CuZnS2 (R3m), compare: mixture by DFT-LDA → band gap calculated within the local density approximation 0.00 eV